First-principles data

DFT-r2SCAN gives Ca2La3Pt2 (C2/m) a unscreened plasma energy of free electrons of 2.39 eV, a least unscreened plasma energy over polarisations of 1.85 eV, a lowest plasmon of 10.97 eV, a plasmonic quality −ε1/ε2 at 633 nm of 0.60, a sunlight absorbed by an opaque piece of 40 % and a daylight through a 10 nm film of 38 %.
r2SCAN+U gives gamma-sodium ferrite a mean Bader basin volume (Na) of 9.0 Å³, a mean Bader basin volume (Fe) of 10.1 Å³ and a mean Bader basin volume (O) of 18.3 Å³.
r2SCAN+SOC predicts that Ag2SnTeO6 (C2/m, #12) has a valence spin splitting of 0.00 meV, a valence spin splitting coefficient α of 0.00 eV Å, a conduction spin splitting of 0.00 meV and a conduction spin splitting coefficient α of 0.00 eV Å.
r2SCAN+rVV10 gives thallium cerium selenide (TlCeSe2) (R-3m, #166) a nearest neighbours (Ce–Se) of 2.98 Å and a nearest neighbours (Tl–Se) of 3.32 Å.